Computed values

[hybrid DFT (HSE06)] diamond-cubic Ge in Fd-3m, interstitial vanadium (V, which isn't a vacancy), in its lowest form at each charge: isotropic elastic dipole in charge state +2 with the Fermi level at the VBM (positive for lattice expansion) = 6.4 eV
[RPBE] niobium in #229, substitutional Ta impurity (remark: the same calculation in PBEsol missed its lab check): one third of the trace of the isotropic elastic dipole tensor, Tr(P)/3 (positive if the defect expands the lattice) = 0.2 eV